DFT results

Q: What does r²SCAN give for Cu2SiTe4 (I-42m)?
A: The electronic DOS in a window of about ±0.2 eV centered on the Fermi energy is 0.624 states/eV per atom.